Calculated properties

* MnNiIr2 (space group I-4m2, #119): r²SCAN shortest Mn–Ir bond length 2.61 Å, shortest Ni–Ir bond length 2.61 Å
* Ca3Pt8Bi (space group R3m): r²SCAN absorption cross section per particle volume (C_abs/V) for a small sphere immersed in water, 400 to 700 nm 15 μm²/μm³, absorption cross section per particle volume (C_abs/V) for a small sphere immersed in water, 700 to 1350 nm 5.4 μm²/μm³
* Ba3CaSb2O6 (space group P-3m1, #164): r²SCAN ε2^inter(0.5 eV) 10, ε2^inter(0.75 eV) 7.3, ε2^inter(1 eV) 2.5, ε2^inter(1.25 eV) 1.0, ε2^inter(1.5 eV) 1.6, ε2^inter(2 eV) 3.3
* ScHf2Ir9 (space group P4/mmm, #123): r²SCAN avg. Bader charge (Sc) 1.64 e, avg. Bader charge (Hf) 1.90 e, avg. Bader charge (Ir) -0.60 e
* RbMgAsI6 (space group P312, #149): r2SCAN+rVV10 hull distance 56 meV atom⁻¹, cohesive energy Ec 2.44 eV/atom, crystal density 4.14 g/cc, formation enthalpy with spin-orbit coupling -0.821 eV/atom
* La5CoIn2 (space group Pbam, #55): r²SCAN shear modulus 14.8 GPa, E 39.5 GPa, Poisson ratio 0.34, crystal density 6.45 g/cc, B 39.0 GPa, universal anisotropy index A^U 1.5
* Cr4Ni15Ga (space group P4/mmm, #123): r²SCAN ΔHf -0.04 eV/atom
* La2Pt3Au4 (space group Fmmm): r²SCAN (remark: elastically unstable) elastic constant C44 40.3 GPa, elastic constant C55 -9.2 GPa, elastic constant C66 51.3 GPa